Relaxed structures from a DFT study of Si on Hf's site in HfO2 (Pca21)

They can include metastable forms, forms that only their symmetry keeps from distorting, and reference structures, such as a clean host or a free molecule. Many lattices were held, and may come from another functional. Learned potentials proposed many of the starting structures, and made any amorphous part.

A supercell with the defect (31 Hf, 64 O and 1 Si atoms), relaxed in r2SCAN:
96
Lattice="10.4922 0 0 0 5.0301 10.1176 5.2461 -10.0602 0" pbc="T T T"
Hf 5.463 -8.873 0.013
Hf 8.059 -6.179 -0.001
Hf 10.678 -3.852 0.004
Hf 5.42 -3.836 0.003
Hf 10.721 -8.94 0.062
Hf 2.893 -1.199 0.105
O 6.981 0.076 1.057
O 11.904 -5.216 1.268
O 6.658 -5.107 1.279
O 4.04 -4.808 1.278
O 9.286 -4.832 1.278
O 1.592 -0.101 1.302
O 9.464 0.157 1.296
O 4.446 -0.175 1.393
O 11.202 -7.855 1.819
O 5.966 -7.82 1.806
O 8.593 -7.247 1.763
O 13.823 -7.196 1.785
O 11.245 -2.828 1.793
O 8.592 -2.169 1.807
O 5.899 -2.607 1.886
O 3.405 -2.17 1.961
Hf 5.055 -6.18 2.54
Hf 10.312 -6.202 2.522
Hf 12.942 -3.878 2.549
Hf 7.718 1.177 2.527
Hf 7.676 -3.789 2.564
Si 4.941 -1.381 2.631
Hf 10.342 -1.192 2.566
Hf 2.424 1.248 2.635
O 6.198 -0.315 3.507
O 6.414 -5.2 3.811
O 11.69 -5.247 3.796
O 3.802 -4.86 3.818
O 9.052 -4.831 3.802
O 1.136 -0.157 3.833
O 8.995 0.137 3.819
O 3.722 0.19 3.825
O 4.553 -2.142 4.191
O 9.728 -7.227 4.312
O 14.975 -7.239 4.31
O 12.385 -2.866 4.337
O 9.768 -2.203 4.34
O 7.089 -7.846 4.377
O 7.152 -2.894 4.387
O 7.111 2.086 4.358
Hf 5.35 1.087 4.95
Hf 13.252 -6.254 5.069
Hf 8.023 -6.179 5.081
Hf 10.653 -3.879 5.07
Hf 5.377 -3.841 5.074
Hf 2.746 -1.168 5.063
Hf 8.028 -1.227 5.083
Hf 10.604 1.171 5.114
O 6.614 -0.207 6.231
O 6.635 -5.213 6.338
O 11.888 -5.235 6.306
O 14.508 -4.869 6.318
O 11.894 -0.189 6.341
O 4.014 0.184 6.325
O 9.253 0.164 6.348
O 9.269 -4.84 6.362
O 11.198 -2.86 6.842
O 3.364 -2.212 6.792
O 5.93 2.149 6.841
O 5.952 -2.866 6.87
O 8.571 -2.181 6.883
O 0.69 2.162 6.901
O 8.572 2.844 6.872
O 3.302 2.874 6.87
Hf 10.331 -6.236 7.586
Hf 15.583 -6.184 7.605
Hf 7.703 -3.876 7.634
Hf 12.933 -3.874 7.581
Hf 5.065 -1.178 7.585
Hf 10.325 -1.198 7.631
Hf 2.458 1.186 7.609
Hf 7.664 1.163 7.563
O 11.709 -5.24 8.805
O 6.456 -0.181 8.831
O 6.48 -5.223 8.88
O 14.348 -4.82 8.853
O 11.71 -0.163 8.857
O 3.847 0.183 8.859
O 9.078 0.204 8.855
O 9.089 -4.818 8.967
O 12.39 -2.811 9.314
O 7.169 -2.821 9.38
O 4.541 -2.173 9.388
O 9.799 -2.16 9.425
O 7.169 2.165 9.401
O 4.549 2.826 9.359
O 9.835 2.864 9.391
O 1.976 2.169 9.456
Hf 13.28 -1.18 10.11
Hf 8.092 3.85 10.101

A supercell with the defect (31 Hf, 64 O and 1 Si atoms), relaxed in HSE06:
96
Lattice="10.4922 0 0 0 5.0301 10.1176 5.2461 -10.0602 0" pbc="T T T"
Hf 5.467 -8.87 0.021
Hf 8.063 -6.184 0.007
Hf 13.28 -6.216 0
Hf 5.424 -3.836 0.01
Hf 10.68 -3.847 0.012
Hf 10.727 -8.944 0.065
Hf 2.901 -1.204 0.116
O 7.004 0.095 1.046
O 11.92 -5.204 1.271
O 6.675 -5.096 1.277
O 4.054 -4.821 1.282
O 9.303 -4.846 1.28
O 1.623 -0.074 1.294
O 9.487 0.135 1.293
O 4.469 -0.198 1.386
O 5.967 -7.805 1.795
O 11.206 -7.847 1.805
O 8.597 -7.254 1.76
O 13.828 -7.209 1.776
O 11.254 -2.813 1.782
O 8.598 -2.185 1.795
O 5.91 -2.607 1.878
O 3.415 -2.184 1.943
Hf 10.312 -6.209 2.53
Hf 7.71 1.181 2.535
Hf 5.05 -6.183 2.551
Hf 12.942 -3.873 2.556
Hf 7.677 -3.79 2.574
Si 4.952 -1.387 2.62
Hf 10.334 -1.203 2.58
Hf 2.411 1.265 2.649
O 6.168 -0.303 3.493
O 6.397 -5.184 3.811
O 11.676 -5.236 3.799
O 3.786 -4.869 3.821
O 9.04 -4.841 3.807
O 1.114 -0.14 3.832
O 8.97 0.119 3.821
O 3.695 0.203 3.838
O 4.547 -2.143 4.172
O 14.957 -7.253 4.298
O 9.715 -7.236 4.303
O 12.374 -2.851 4.322
O 9.758 -2.218 4.334
O 7.092 2.097 4.342
O 7.066 -7.823 4.371
O 7.145 -2.884 4.38
Hf 5.343 1.084 4.948
Hf 13.249 -6.258 5.074
Hf 8.023 -6.18 5.091
Hf 10.656 -3.878 5.08
Hf 5.376 -3.831 5.079
Hf 2.746 -1.165 5.067
Hf 8.035 -1.24 5.106
Hf 10.601 1.178 5.127
O 6.627 -0.196 6.227
O 6.644 -5.202 6.338
O 11.9 -5.223 6.307
O 14.52 -4.878 6.317
O 11.909 -0.176 6.343
O 4.027 0.171 6.33
O 9.28 -4.851 6.367
O 9.267 0.151 6.354
O 11.209 -2.849 6.831
O 3.376 -2.225 6.773
O 5.939 2.159 6.83
O 5.964 -2.853 6.856
O 8.585 -2.195 6.881
O 0.698 2.172 6.894
O 8.58 2.83 6.854
O 3.31 2.864 6.86
Hf 10.334 -6.244 7.592
Hf 15.583 -6.184 7.608
Hf 7.703 -3.877 7.644
Hf 12.936 -3.871 7.586
Hf 5.065 -1.184 7.592
Hf 10.329 -1.203 7.645
Hf 2.46 1.19 7.618
Hf 7.663 1.166 7.568
O 11.7 -5.23 8.802
O 6.443 -0.17 8.83
O 6.465 -5.207 8.875
O 14.337 -4.833 8.851
O 11.699 -0.152 8.861
O 3.834 0.17 8.863
O 9.066 0.191 8.859
O 9.08 -4.829 8.972
O 12.383 -2.8 9.3
O 4.545 2.812 9.348
O 7.161 -2.809 9.368
O 4.531 -2.186 9.375
O 9.792 -2.172 9.418
O 1.969 2.18 9.446
O 7.162 2.175 9.389
O 9.827 2.852 9.376
Hf 8.099 3.845 10.106

A supercell with the defect (31 Hf, 64 O and 1 Si atoms), relaxed in PBEsol:
96
Lattice="10.4922 0 0 0 5.0301 10.1176 5.2461 -10.0602 0" pbc="T T T"
Hf 5.462 -8.87 0.01
Hf 10.677 -3.853 0.002
Hf 5.418 -3.829 0.007
Hf 10.721 -8.936 0.056
Hf 2.889 -1.191 0.098
O 6.966 0.067 1.067
O 11.899 -5.22 1.27
O 6.651 -5.106 1.286
O 4.032 -4.802 1.28
O 9.279 -4.826 1.28
O 1.573 -0.109 1.309
O 9.451 0.169 1.3
O 4.428 -0.156 1.377
O 11.206 -7.857 1.82
O 5.97 -7.826 1.81
O 8.592 -7.243 1.76
O 13.826 -7.19 1.783
O 11.242 -2.835 1.796
O 8.593 -2.161 1.807
O 5.889 -2.606 1.899
O 3.391 -2.157 1.969
Hf 5.056 -6.178 2.535
Hf 10.31 -6.199 2.516
Hf 12.94 -3.881 2.547
Hf 7.724 1.179 2.522
Hf 7.667 -3.78 2.563
Hf 10.346 -1.187 2.559
Hf 2.432 1.242 2.626
Si 4.911 -1.355 2.657
O 6.222 -0.313 3.528
O 11.692 -5.253 3.799
O 6.422 -5.213 3.818
O 3.807 -4.861 3.821
O 9.055 -4.831 3.803
O 1.151 -0.166 3.839
O 3.757 0.135 3.785
O 9.011 0.146 3.822
O 4.554 -2.154 4.22
O 9.724 -7.238 4.302
O 14.984 -7.236 4.311
O 12.388 -2.877 4.344
O 9.769 -2.198 4.336
O 7.107 -7.869 4.378
O 7.155 -2.9 4.392
O 7.12 2.083 4.362
Hf 5.36 1.088 4.949
Hf 13.257 -6.253 5.068
Hf 8.025 -6.18 5.076
Hf 5.382 -3.852 5.075
Hf 10.651 -3.881 5.065
Hf 2.745 -1.177 5.065
Hf 8.028 -1.22 5.074
Hf 10.608 1.166 5.108
O 6.612 -0.21 6.242
O 6.635 -5.219 6.344
O 11.884 -5.237 6.309
O 14.504 -4.866 6.324
O 11.889 -0.193 6.347
O 4.007 0.19 6.314
O 9.266 -4.841 6.36
O 9.249 0.168 6.35
O 11.194 -2.864 6.842
O 3.358 -2.202 6.805
O 5.929 2.148 6.835
O 5.947 -2.872 6.877
O 8.569 -2.178 6.877
O 0.689 2.16 6.898
O 8.572 2.849 6.875
O 3.303 2.876 6.868
Hf 10.329 -6.233 7.583
Hf 15.582 -6.184 7.606
Hf 7.701 -3.874 7.629
Hf 12.929 -3.875 7.578
Hf 5.064 -1.173 7.581
Hf 10.321 -1.196 7.627
Hf 2.455 1.186 7.604
Hf 7.662 1.164 7.563
O 11.712 -5.239 8.809
O 6.456 -0.179 8.84
O 6.484 -5.225 8.888
O 14.351 -4.814 8.857
O 11.712 -0.164 8.86
O 3.851 0.19 8.857
O 9.08 0.209 8.857
O 9.09 -4.814 8.959
O 12.392 -2.812 9.315
O 7.17 -2.823 9.382
O 4.543 -2.164 9.39
O 9.796 -2.154 9.424
O 7.167 2.167 9.401
O 4.548 2.834 9.36
O 9.836 2.869 9.394
O 1.975 2.167 9.455
Hf 13.282 -1.175 10.104
Hf 8.057 -1.143 10.115
Hf 8.09 3.856 10.1

A supercell with the defect (31 Hf, 64 O and 1 Si atoms), relaxed in RPBE:
96
Lattice="10.4922 0 0 0 5.0301 10.1176 5.2461 -10.0602 0" pbc="T T T"
Hf 5.461 -8.872 0.001
Hf 5.414 -3.823 0.005
Hf 10.714 -8.931 0.052
Hf 2.885 -1.187 0.086
O 6.931 0.036 1.081
O 11.885 -5.232 1.261
O 6.634 -5.116 1.283
O 4.019 -4.785 1.273
O 9.259 -4.806 1.271
O 1.544 -0.133 1.299
O 9.426 0.189 1.289
O 4.386 -0.115 1.387
O 5.969 -7.85 1.83
O 11.194 -7.87 1.843
O 8.582 -7.23 1.772
O 13.813 -7.175 1.803
O 11.228 -2.853 1.818
O 8.579 -2.14 1.828
O 5.868 -2.593 1.919
O 3.375 -2.131 2.001
Hf 5.062 -6.183 2.524
Hf 10.309 -6.191 2.506
Hf 12.943 -3.881 2.541
Hf 10.348 -1.178 2.543
Hf 7.722 1.172 2.511
Hf 7.66 -3.773 2.555
Hf 2.459 1.214 2.6
Si 4.893 -1.334 2.685
O 6.256 -0.333 3.542
O 11.708 -5.268 3.79
O 6.441 -5.233 3.808
O 3.826 -4.851 3.81
O 9.067 -4.82 3.789
O 1.181 -0.19 3.825
O 3.798 0.108 3.763
O 9.038 0.165 3.806
O 9.748 -7.225 4.319
O 15.012 -7.217 4.336
O 4.567 -2.151 4.251
O 7.173 -2.919 4.414
O 12.408 -2.904 4.373
O 9.785 -2.175 4.354
O 7.148 2.062 4.386
O 1.903 2.154 4.387
Hf 8.017 -1.204 5.048
Hf 5.369 1.093 4.952
Hf 8.025 -6.185 5.063
Hf 13.261 -6.25 5.062
Hf 5.384 -3.864 5.07
Hf 10.646 -3.881 5.055
Hf 2.746 -1.185 5.063
Hf 10.619 1.158 5.09
O 6.597 -0.226 6.241
O 11.867 -5.253 6.3
O 6.624 -5.235 6.334
O 14.489 -4.852 6.316
O 9.251 -4.827 6.347
O 11.872 -0.211 6.338
O 3.99 0.206 6.301
O 9.231 0.188 6.331
O 3.338 -2.181 6.838
O 5.926 -2.891 6.9
O 11.174 -2.881 6.863
O 8.547 -2.155 6.888
O 0.675 2.145 6.91
O 5.913 2.133 6.855
O 3.289 2.892 6.887
O 8.555 2.871 6.904
Hf 10.326 -6.225 7.575
Hf 15.582 -6.185 7.602
Hf 7.701 -3.871 7.616
Hf 12.926 -3.877 7.573
Hf 5.065 -1.169 7.577
Hf 10.314 -1.191 7.612
Hf 2.454 1.183 7.594
Hf 7.664 1.164 7.558
O 11.724 -5.252 8.806
O 14.364 -4.796 8.85
O 6.469 -0.191 8.836
O 11.723 -0.177 8.849
O 3.865 0.207 8.848
O 9.094 0.225 8.846
O 6.503 -5.243 8.881
O 9.102 -4.799 8.946
O 12.406 -2.827 9.338
O 7.186 -2.838 9.4
O 4.561 -2.143 9.417
O 9.808 -2.136 9.439
O 7.181 2.152 9.426
O 4.56 2.855 9.375
O 9.851 2.888 9.418
O 1.989 2.152 9.474
Hf 13.282 -1.17 10.098
Hf 8.054 -1.136 10.108
Hf 10.676 1.175 10.113
Hf 8.083 3.864 10.095
